Calculated properties

In2CrCl4 (No. 139); r2SCAN+U+rVV10; magnetic moment: 0.57 μB per atom
CsGdCl4 (P-1); r2SCAN+rVV10; magnetic moment: 0.00 μB per atom
La2Ge (No. 189); r2SCAN meta-GGA; magnetic moment: 0.65 μB per atom
lammerite (Cu3(AsO4)2); r2SCAN+U; magnetic moment: 0.08 μB per atom
TiVAt6 (No. 162); r2SCAN+rVV10; magnetic moment: 0.00 μB per atom
Fe5Ni2Pt (I4/mmm); r2SCAN meta-GGA; magnetic moment: 2.06 μB per atom
double perovskite NaLa2RuO6; r2SCAN meta-GGA; magnetic moment: 0.00 μB per atom
EuBe3O4 (No. 190); r2SCAN meta-GGA; magnetic moment: 0.88 μB per atom